Q: What does r2SCAN-D4/SMD//B3LYP-D4 give for the aqueous cleavage of the Ge-N bond of Ge(OH)3-NH2 (a cluster model of the oxidised surface of a nitride of Ge) by OH⁻ (3 further explicit waters, etchant at 1 mol/L, associative path) (remark: this method missed its lab check)?
A: The Gibbs energy of the reactant complex relative to the separated reactants (25 °C) is -10.0 kJ/mol, the Gibbs energy of the first transition state relative to the separated reactants (Ge-O forms and H transfer, 25 °C) is 17.6 kJ/mol, the Gibbs energy of the first intermediate relative to the separated reactants (adduct, 25 °C) is -12.3 kJ/mol, the Gibbs energy of the second transition state relative to the separated reactants (H transfer, 25 °C) is -1.4 kJ/mol, the Gibbs energy of the second intermediate relative to the separated reactants (adduct, 25 °C) is -15.8 kJ/mol and the Gibbs energy of the third transition state relative to the separated reactants (H transfer, 25 °C) is -17.3 kJ/mol.

Task: estimate the r2SCAN-D4/SMD//B3LYP-D4 result for the aqueous cleavage of the Si-Si bond of SiH2(OH)-SiF3 (a cluster model of silicon) by F⁻ (3 further explicit waters, etchant at 1 mol/L, associative path) (remark: this method missed its lab check).
Answer: Gibbs energy of the reactant complex relative to the separated reactants (25 °C) 8.9 kJ/mol, Gibbs energy of the first transition state relative to the separated reactants (Si-F forms, 25 °C) 23.8 kJ/mol, Gibbs energy of the first intermediate relative to the separated reactants (adduct, 25 °C) -2.4 kJ/mol, Gibbs energy of the second transition state relative to the separated reactants (Si-Si breaks, 25 °C) 13.0 kJ/mol, Gibbs energy of the second intermediate relative to the separated reactants (with the bond broken and a new group on the center, 25 °C) 4.5 kJ/mol and Gibbs energy of the third intermediate relative to the separated reactants (with the bond broken and a new group on the center, 25 °C) 13.3 kJ/mol

Task: estimate the DLPNO-CCSD(T)/CBS//B3LYP-D4 plus ωB97M-V/SMD solvation result for the aqueous cleavage of the Si-N bond of Si(NH2)3-N(SiH3)2 (a cluster model of silicon nitride) by HF with H3O⁺ (3 further explicit waters, etchant at 1 mol/L, its parts already together, associative path) (remark: this method missed its lab check).
Answer: Gibbs energy of the reactant complex relative to the separated reactants (25 °C) -20.3 kJ/mol, Gibbs energy of the first transition state relative to the separated reactants (Si-O forms, 25 °C) -19.6 kJ/mol, Gibbs energy of the first intermediate relative to the separated reactants (adduct, 25 °C) -36.2 kJ/mol, Gibbs energy of the second intermediate relative to the separated reactants (adduct, 25 °C) -92.2 kJ/mol, Gibbs energy of the third intermediate relative to the separated reactants (adduct, 25 °C) -84.6 kJ/mol and Gibbs energy of the fourth transition state relative to the separated reactants (Si-F forms, 25 °C) -57.8 kJ/mol

Q: What does DLPNO-CCSD(T)/CBS//B3LYP-D4 plus ωB97M-V/SMD solvation give for the aqueous cleavage of the Si-N bond of SiH(NH2)2-NHSiH3 (a cluster model of hydrogen-rich nitride or polysilazane) by water (3 further explicit waters, in pure water, associative path) (remark: this method missed its lab check)?
A: The Gibbs energy of the reactant complex relative to the separated reactants (25 °C) is 17.2 kJ/mol, the Gibbs energy of the first transition state relative to the separated reactants (Si-O forms, 25 °C) is 83.1 kJ/mol, the Gibbs energy of the first intermediate relative to the separated reactants (adduct, 25 °C) is -11.5 kJ/mol, the Gibbs energy of the second transition state relative to the separated reactants (H transfer, 25 °C) is 28.5 kJ/mol, the Gibbs energy of the second intermediate relative to the separated reactants (adduct, 25 °C) is 29.8 kJ/mol and the Gibbs energy of the third intermediate relative to the separated reactants (adduct, 25 °C) is 12.3 kJ/mol.

Q: What does r2SCAN-D4/SMD//B3LYP-D4 give for the aqueous cleavage of the Si-Si bond of Si(OH)-Si at a corner of a ten-atom cage cut from silicon and capped with H, as on a (111) face (a cluster model of silicon) by HF2⁻ (3 further explicit waters, etchant at 1 mol/L, associative path) (remark: this method missed its lab check)?
A: The Gibbs energy of the reactant complex relative to the separated reactants (25 °C) is 10.8 kJ/mol, the Gibbs energy of the first transition state relative to the separated reactants (Si-F forms, 25 °C) is 50.3 kJ/mol, the Gibbs energy of the first intermediate relative to the separated reactants (adduct, 25 °C) is 38.6 kJ/mol, the Gibbs energy of the second intermediate relative to the separated reactants (with the bond broken and a new group on the center, 25 °C) is 48.4 kJ/mol, the Gibbs energy of the third transition state relative to the separated reactants (2 H transfers, 25 °C) is 61.4 kJ/mol and the Gibbs energy of the product complex relative to the separated reactants (25 °C) is -52.7 kJ/mol.

Q: What does ωB97M-V/C-PCM//B3LYP-D4 give for the aqueous-phase Ge-H cleavage reaction between HF and the Ge(SiH3)3-H cluster representing SiGe (adduct-free direct pathway, 1 M etchant, 3 added explicit waters) (remark: this method missed its lab check)?
A: The Gibbs energy of the reactant complex relative to the separated reactants (25 °C) is 37.3 kJ/mol, the Gibbs energy of the transition state relative to the separated reactants (Ge-F forms, Ge-H breaks and H transfer, 25 °C) is 166.5 kJ/mol and the Gibbs energy of the product complex relative to the separated reactants (25 °C) is 25.9 kJ/mol.

Task: estimate the r2SCAN-D4/SMD//B3LYP-D4 result for the aqueous cleavage of the Si-Si bond of Si(BH3⁻)(SiH3)(OH)-SiH3 (a cluster model of silicon with boron) by F⁻ (adduct-free direct pathway, 1 M etchant, 3 added explicit waters) (remark: this method missed its lab check; continuum solvation is poor at so high a charge).
Answer: Gibbs energy of the reactant complex relative to the separated reactants (25 °C) 19.9 kJ/mol, Gibbs energy of the first transition state relative to the separated reactants (Si-F forms and Si-Si breaks, 25 °C) 86.7 kJ/mol, Gibbs energy of the intermediate relative to the separated reactants (with the bond broken and a new group on the center, 25 °C) 51.6 kJ/mol, Gibbs energy of the second transition state relative to the separated reactants (H transfer, 25 °C) 49.5 kJ/mol and Gibbs energy of the product complex relative to the separated reactants (25 °C) -36.1 kJ/mol

Q: What does ωB97M-V/C-PCM//B3LYP-D4 give for the aqueous oxidation of the Si-H bond of Si(GeH3)2(SiH3)-H (a cluster model of SiGe) by H2O2 (3 further explicit waters, etchant at 1 mol/L, multistep oxidation) (remark: this method missed its lab check)?
A: The Gibbs energy of the reactant complex relative to the separated reactants (25 °C) is 46.4 kJ/mol, the Gibbs energy of the intermediate relative to the separated reactants (adduct, 25 °C) is 110.6 kJ/mol, the Gibbs energy of the second transition state relative to the separated reactants (H-O forms, Si-H breaks and O-O breaks, 25 °C) is 145.9 kJ/mol and the Gibbs energy of the product complex relative to the separated reactants (25 °C) is -377.2 kJ/mol.